At the DFT-PBEsol level, tetragonal NaAg₄Br₅ (I4/mmm) shows an elastic Debye temperature of 159.3 K.